DFT results

HfWTi2C4 (space group R3m) by r2SCAN+SOC => E_f -0.79 eV per atom
CdSn3Se4 (space group Pm-3m, cubic) by r2SCAN => E_f -0.45 eV per atom
SnPtS3Se (space group Cm, monoclinic) by RPA@r2SCAN => E_f -0.51 eV per atom
Ti2GaN (space group R3m, rhombohedral) by MS2 (remark: doubtful: it includes the strain energy of another functional's geometry) => E_f -1.25 eV per atom
Zr2VC2N (space group I4/mmm) by HSE06 => E_f -1.03 eV per atom
Sn5SSe3Te (space group R3m, rhombohedral) by SevenNet-l3i5 (machine-learned potential) => E_f -0.40 eV per atom
Cs4PdPtH4 (space group Cmmm, orthorhombic) by r2SCAN+SOC => E_f -0.34 eV per atom
GePbC3 (space group R-3m, rhombohedral) by r2SCAN+rVV10 => E_f 1.17 eV per atom